formula, space group, theory, remark, result
AgSnSbS4, #74, r2SCAN + spin-orbit coupling, "The undoped crystal's own electrons and holes change the coefficient by 10 μV/K or more up to 10²⁰ per cm³ at 300 K, up to 10²⁰ at 600 K and up to 10²¹ at 900 K, and the second set's often at heavier doping and lower temperature too. Those values, of which some even have their sign reversed, hang on the gap, and on giving electrons and holes the same relaxation time. r2SCAN usually makes a gap too narrow. HSE06 gives these bands a gap of 0.43 eV", thermoelectric power of the undoped crystal at 300 K with density-of-states scattering -139 μV K⁻¹; thermoelectric power of the undoped crystal at 600 K with density-of-states scattering -97 μV K⁻¹; thermoelectric power of the undoped crystal at 900 K with density-of-states scattering -92 μV K⁻¹
CaPdF4, #140, r2SCAN + spin-orbit coupling, "The undoped crystal's own electrons and holes change the coefficient by 10 μV/K or more up to 10¹⁹ per cm³ at 900 K, and the second set's often at heavier doping and lower temperature too. Those values, of which some even have their sign reversed, hang on the gap, and on giving electrons and holes the same relaxation time. r2SCAN usually makes a gap too narrow. HSE06 gives these bands a gap of 3.42 eV; The holes are so heavy that they may hop rather than move in bands, which the calculation assumes", thermoelectric power of the undoped crystal at 900 K with density-of-states scattering -828 μV K⁻¹
MgIn2Te2Se2, #5, HSE06 + spin-orbit coupling, -, thermoelectric power of the undoped crystal at 900 K with density-of-states scattering -950 μV K⁻¹
PtSe2, #166, HSE06 + spin-orbit coupling, -, thermoelectric power of the undoped crystal at 300 K with density-of-states scattering -175 μV K⁻¹; thermoelectric power of the undoped crystal at 600 K with density-of-states scattering 27 μV K⁻¹; thermoelectric power of the undoped crystal at 900 K with density-of-states scattering 53 μV K⁻¹
IrAsS4, #12, r2SCAN + spin-orbit coupling, "The undoped crystal's own electrons and holes change the coefficient by 10 μV/K or more up to 10¹⁹ per cm³ at 600 K and up to 10²⁰ at 900 K, and the second set's often at heavier doping and lower temperature too. Those values, of which some even have their sign reversed, hang on the gap, and on giving electrons and holes the same relaxation time. r2SCAN usually makes a gap too narrow. HSE06 gives these bands a gap of 0.91 eV", thermoelectric power of the undoped crystal at 300 K with density-of-states scattering -611 μV K⁻¹; thermoelectric power of the undoped crystal at 600 K with density-of-states scattering -304 μV K⁻¹; thermoelectric power of the undoped crystal at 900 K with density-of-states scattering -201 μV K⁻¹
Ag5(AsO4)F2, #38, r2SCAN + spin-orbit coupling, "The undoped crystal's own electrons and holes change the coefficient by 10 μV/K or more up to 10²⁰ per cm³ at 300 K, up to 10²⁰ at 600 K and up to 10²¹ at 900 K, and the second set's often at heavier doping and lower temperature too. Those values, of which some even have their sign reversed, hang on the gap, and on giving electrons and holes the same relaxation time. r2SCAN usually makes a gap too narrow. HSE06 gives these bands a gap of 1.15 eV", thermoelectric power of the undoped crystal at 300 K with density-of-states scattering -139 μV K⁻¹; thermoelectric power of the undoped crystal at 600 K with density-of-states scattering -110 μV K⁻¹; thermoelectric power of the undoped crystal at 900 K with density-of-states scattering -101 μV K⁻¹
RhSbAs, #14, r2SCAN + spin-orbit coupling, "The undoped crystal's own electrons and holes change the coefficient by 10 μV/K or more up to 10¹⁹ per cm³ at 600 K and up to 10²⁰ at 900 K, and the second set's often at heavier doping and lower temperature too. Those values hang on the gap, and on giving electrons and holes the same relaxation time. r2SCAN usually makes a gap too narrow. HSE06 gives these bands a gap of 0.59 eV", thermoelectric power of the undoped crystal at 300 K with density-of-states scattering -272 μV K⁻¹; thermoelectric power of the undoped crystal at 600 K with density-of-states scattering -107 μV K⁻¹; thermoelectric power of the undoped crystal at 900 K with density-of-states scattering -41 μV K⁻¹
triclinic Ag2Mo2O7, -, r2SCAN + spin-orbit coupling, -, thermoelectric power of the undoped crystal at 900 K with density-of-states scattering -414 μV K⁻¹
Cu2SnS3, Cc, r2SCAN + spin-orbit coupling, "The undoped crystal's own electrons and holes change the coefficient by 10 μV/K or more up to 10¹⁹ per cm³ at 300 K, up to 10²⁰ at 600 K and up to 10²⁰ at 900 K, and the second set's often at heavier doping and lower temperature too. Those values, of which some even have their sign reversed, hang on the gap, and on giving electrons and holes the same relaxation time. r2SCAN usually makes a gap too narrow. HSE06 gives these bands a gap of 0.57 eV", thermoelectric power of the undoped crystal at 300 K with density-of-states scattering -82 μV K⁻¹; thermoelectric power of the undoped crystal at 600 K with density-of-states scattering -51 μV K⁻¹; thermoelectric power of the undoped crystal at 900 K with density-of-states scattering -36 μV K⁻¹
BaSr3Si2, #26, r2SCAN + spin-orbit coupling, "The undoped crystal's own electrons and holes change the coefficient by 10 μV/K or more up to 10¹⁹ per cm³ at 600 K and up to 10²⁰ at 900 K, and the second set's often at heavier doping and lower temperature too. Those values, of which some even have their sign reversed, hang on the gap, and on giving electrons and holes the same relaxation time. r2SCAN usually makes a gap too narrow. HSE06 gives these bands a gap of 0.56 eV", thermoelectric power of the undoped crystal at 300 K with density-of-states scattering -408 μV K⁻¹; thermoelectric power of the undoped crystal at 600 K with density-of-states scattering -251 μV K⁻¹; thermoelectric power of the undoped crystal at 900 K with density-of-states scattering -194 μV K⁻¹
PrBi2O4Br, #123, r2SCAN + spin-orbit coupling, -, thermoelectric power of the undoped crystal at 900 K with density-of-states scattering -810 μV K⁻¹
TaGa3, I4/mmm, r2SCAN + spin-orbit coupling, "The undoped crystal's own electrons and holes change the coefficient by 10 μV/K or more up to 10²¹ per cm³ at 300 K, up to 10²¹ at 600 K and up to 10²¹ at 900 K, and the second set's often at heavier doping and lower temperature too. Those values, of which some even have their sign reversed, hang on the overlap, and on giving electrons and holes the same relaxation time. HSE06 gives these bands no gap", thermoelectric power of the undoped crystal at 300 K with density-of-states scattering 0 μV K⁻¹; thermoelectric power of the undoped crystal at 600 K with density-of-states scattering -2 μV K⁻¹; thermoelectric power of the undoped crystal at 900 K with density-of-states scattering -1 μV K⁻¹
ZnMoN2, #194, HSE06 + spin-orbit coupling, -, thermoelectric power of the undoped crystal at 600 K with density-of-states scattering 448 μV K⁻¹; thermoelectric power of the undoped crystal at 900 K with density-of-states scattering 329 μV K⁻¹
BPSe4, #82, r2SCAN + spin-orbit coupling, -, thermoelectric power of the undoped crystal at 900 K with density-of-states scattering 314 μV K⁻¹
Ag2Bi2O2SeS, P4mm, r2SCAN + spin-orbit coupling, "The undoped crystal's own electrons and holes change the coefficient by 10 μV/K or more up to 10¹⁸ per cm³ at 600 K and up to 10¹⁹ at 900 K, and the second set's often at heavier doping and lower temperature too. Those values, of which some even have their sign reversed, hang on the gap, and on giving electrons and holes the same relaxation time. r2SCAN usually makes a gap too narrow. HSE06 gives these bands a gap of 0.92 eV", thermoelectric power of the undoped crystal at 300 K with density-of-states scattering -874 μV K⁻¹; thermoelectric power of the undoped crystal at 600 K with density-of-states scattering -452 μV K⁻¹; thermoelectric power of the undoped crystal at 900 K with density-of-states scattering -301 μV K⁻¹
CuAu-I ordered InGaAs2, P-4m2, r2SCAN + spin-orbit coupling, "The undoped crystal's own electrons and holes change the coefficient by 10 μV/K or more up to 10¹⁸ per cm³ at 600 K and up to 10¹⁹ at 900 K, and the second set's often at heavier doping and lower temperature too. Those values, of which some even have their sign reversed, hang on the gap, and on giving electrons and holes the same relaxation time. r2SCAN usually makes a gap too narrow. HSE06 gives these bands a gap of 0.59 eV", thermoelectric power of the undoped crystal at 300 K with density-of-states scattering -450 μV K⁻¹; thermoelectric power of the undoped crystal at 600 K with density-of-states scattering -206 μV K⁻¹; thermoelectric power of the undoped crystal at 900 K with density-of-states scattering -133 μV K⁻¹